Simulation summary

We ran r2SCAN+rVV10, harmonic on hexagonal BaPtSb in P-6m2, #187 (element: Sb) and found that its r2SCAN+vdW rms vibrational amplitude of Sb per Cartesian direction at 298 K is 0.106 angstrom.